Computed values

Within HISS, a lead atom occupying a hafnium lattice site in baddeleyite-type HfO2 (M_tot = 1 μ_B at q = -1, M_tot = 0 μ_B at q = -2) (remark: one charge is never the lowest (negative U); such values missed their lab check) is found to have a relaxation energy (charge -1, from the geometry of charge -2) of 1.13 eV, a Huang Rhys factor (charge -1, from the geometry of charge -2) of 21, an effective phonon energy (charge -1, along the -1/-2 configuration coordinate) of 49 meV, a relaxation energy (charge -2, from the geometry of charge -1) of 1.18 eV, a Huang Rhys factor (charge -2, from the geometry of charge -1) of 22 and an effective phonon energy (charge -2, along the -1/-2 configuration coordinate) of 48 meV.

Within HSE, the gold–carbon complex (Au_{Si}–C_{Si}) in Si (M_tot = 0 μ_B at q = +1, M_tot = 1 μ_B at q = 0) (remark: such values missed their lab check) is found to have a relaxation energy (charge +1, from the geometry of charge 0) of 0.10 eV, a Huang Rhys factor (charge +1, from the geometry of charge 0) of 5.0, an effective phonon energy (charge +1, along the +1/0 configuration coordinate) of 20 meV, a relaxation energy (charge 0, from the geometry of charge +1) of 0.11 eV, a Huang Rhys factor (charge 0, from the geometry of charge +1) of 5.2 and an effective phonon energy (charge 0, along the +1/0 configuration coordinate) of 21 meV.

Within DD-r²SCAN, a vacancy of Ga next to a vacancy of N in wurtzite GaN in P63mc (net spin 1 μB at charge +1 and 0 μB at charge 0) (remark: such values missed their lab check) is found to have a relaxation energy (charge +1, from the geometry of charge 0) of 0.61 eV, a Huang Rhys factor (charge +1, from the geometry of charge 0) of 14, an effective phonon energy (charge +1, along the +1/0 configuration coordinate) of 36 meV, a relaxation energy (charge 0, from the geometry of charge +1) of 0.68 eV, a Huang Rhys factor (charge 0, from the geometry of charge +1) of 15 and an effective phonon energy (charge 0, along the +1/0 configuration coordinate) of 39 meV.

Within DD-r²SCAN, the gallium–hydrogen complex (Ga_{Si}–H_{i}) in alpha-quartz SiO2 (M_tot = 0 μ_B at q = 0, M_tot = 1 μ_B at q = -1) (remark: it has rearranged away from the named sites; one charge is never the lowest (negative U); from an extrapolated curve; such values missed their lab check) is found to have a relaxation energy (charge -1, from the geometry of charge 0) of 2.91 eV.

Cl on C's site in 4H-SiC in P63mc (on the hexagonal site of C, net spin 0 μB at charge +3 and 1 μB at charge +2, in a metastable form at charge +3) was studied in HISS (remark: such values missed their lab check), where its relaxation energy (charge +3, from the geometry of charge +2) equals 0.72 eV, its Huang Rhys factor (charge +3, from the geometry of charge +2) equals 13, its effective phonon energy (charge +3, along the +3/+2 configuration coordinate) equals 52 meV, its relaxation energy (charge +2, from the geometry of charge +3) equals 0.45 eV, its Huang Rhys factor (charge +2, from the geometry of charge +3) equals 7.9 and its effective phonon energy (charge +2, along the +3/+2 configuration coordinate) equals 51 meV.

Within r²SCAN, interstitial C in α-Al2O3 in R-3c (net spin 1 μB at charge -1 and 0 μB at charge -2) (remark: such values missed their lab check) is found to have a relaxation energy (charge -1, from the geometry of charge -2) of 1.58 eV, a Huang Rhys factor (charge -1, from the geometry of charge -2) of 35, an effective phonon energy (charge -1, along the -1/-2 configuration coordinate) of 38 meV, a relaxation energy (charge -2, from the geometry of charge -1) of 1.97 eV, a Huang Rhys factor (charge -2, from the geometry of charge -1) of 32 and an effective phonon energy (charge -2, along the -1/-2 configuration coordinate) of 57 meV.

A scandium atom occupying a silicon lattice site in β-Si3N4 (M_tot = 1 μ_B at q = 0, M_tot = 0 μ_B at q = -1) was studied in HISS (remark: such values missed their lab check), where its relaxation energy (charge 0, from the geometry of charge -1) equals 0.87 eV, its Huang Rhys factor (charge 0, from the geometry of charge -1) equals 12, its effective phonon energy (charge 0, along the 0/-1 configuration coordinate) equals 63 meV, its relaxation energy (charge -1, from the geometry of charge 0) equals 1.00 eV, its Huang Rhys factor (charge -1, from the geometry of charge 0) equals 13 and its effective phonon energy (charge -1, along the 0/-1 configuration coordinate) equals 71 meV.

The vacancy–hydrogen complex (V_{Ga}–H_{i}) in monoclinic InGaZnO4 in #10 (cation-ordered cell, M = 1 μB at charge -1, M = 0 μB at charge -2) was studied in HISS (remark: one charge is never the lowest (negative U); such values missed their lab check), where its relaxation energy (charge -1, from the geometry of charge -2) equals 1.15 eV, its Huang Rhys factor (charge -1, from the geometry of charge -2) equals 43, its effective phonon energy (charge -1, along the -1/-2 configuration coordinate) equals 23 meV, its relaxation energy (charge -2, from the geometry of charge -1) equals 1.43 eV, its Huang Rhys factor (charge -2, from the geometry of charge -1) equals 45 and its effective phonon energy (charge -2, along the -1/-2 configuration coordinate) equals 28 meV.

Within r²SCAN, interstitial carbon in β-Ga2O3 in #12 (spin state with total moment 1 μB for defect charge +3 and 0 μB for defect charge +2, metastable form of the defect at charge +3) (remark: one charge is never the lowest (negative U); such values missed their lab check) is found to have a relaxation energy (charge +2, from the geometry of charge +3) of 2.12 eV.

Within HISS, the vacancy–hydrogen complex (V_{O}–H_{i}) in ZnO (spin state with total moment 0 μB for defect charge +3 and 1 μB for defect charge +2, metastable form of the defect at charge +3) (remark: one charge is never the lowest (negative U); the pair isn't bound at some charges; such values missed their lab check) is found to have a relaxation energy (charge +3, from the geometry of charge +2) of 1.36 eV.

A mercury atom occupying a silicon lattice site in zinc-blende Si0.5Ge0.5 (ordered alloy, total magnetic moment 1 μB for q = -1 and 0 μB for q = -2) was studied in HSE (remark: such values missed their lab check), where its relaxation energy (charge -1, from the geometry of charge -2) equals 0.10 eV, its Huang Rhys factor (charge -1, from the geometry of charge -2) equals 6.6, its effective phonon energy (charge -1, along the -1/-2 configuration coordinate) equals 15 meV, its relaxation energy (charge -2, from the geometry of charge -1) equals 0.14 eV, its Huang Rhys factor (charge -2, from the geometry of charge -1) equals 8.1 and its effective phonon energy (charge -2, along the -1/-2 configuration coordinate) equals 17 meV.

Substitutional platinum in Ge (M_tot = 1 μ_B at q = -1, M_tot = 0 μ_B at q = -2) was studied in HSE (remark: the spin is unsure; such values missed their lab check), where its relaxation energy (charge -1, from the geometry of charge -2) equals 0.11 eV, its Huang Rhys factor (charge -1, from the geometry of charge -2) equals 11, its effective phonon energy (charge -1, along the -1/-2 configuration coordinate) equals 10 meV, its relaxation energy (charge -2, from the geometry of charge -1) equals 0.12 eV, its Huang Rhys factor (charge -2, from the geometry of charge -1) equals 14 and its effective phonon energy (charge -2, along the -1/-2 configuration coordinate) equals 9 meV.

Interstitial fluorine in monoclinic ZrO2 in #14 (spin state with total moment 2 μB for defect charge +1 and 1 μB for defect charge 0, metastable form of the defect at charge +1) was studied in HISS (remark: the same atoms are lower as another defect; such values missed their lab check), where its relaxation energy (charge +1, from the geometry of charge 0) equals 1.04 eV, its Huang Rhys factor (charge +1, from the geometry of charge 0) equals 25, its effective phonon energy (charge +1, along the +1/0 configuration coordinate) equals 35 meV, its relaxation energy (charge 0, from the geometry of charge +1) equals 1.42 eV, its Huang Rhys factor (charge 0, from the geometry of charge +1) equals 33 and its effective phonon energy (charge 0, along the +1/0 configuration coordinate) equals 38 meV.

Within DD-r²SCAN, a vanadium atom occupying an indium lattice site in c-In2O3 (6-coordinate In site, mean In–O bond length 2.19 Å, spin-only moments 0 μB (charge +2) and 1 μB (charge +1)) (remark: such values missed their lab check) is found to have a relaxation energy (charge +2, from the geometry of charge +1) of 1.05 eV, a Huang Rhys factor (charge +2, from the geometry of charge +1) of 26, an effective phonon energy (charge +2, along the +2/+1 configuration coordinate) of 37 meV, a relaxation energy (charge +1, from the geometry of charge +2) of 1.23 eV, a Huang Rhys factor (charge +1, from the geometry of charge +2) of 32 and an effective phonon energy (charge +1, along the +2/+1 configuration coordinate) of 34 meV.